DFT results

[HSE] ordered Cs0.25Rb0.25K0.5CdAs (space group C2/m, no. 12), uniaxial strain ∥ [001]: +2.4%, transverse dimensions constant: calculated band gap = 0.37 eV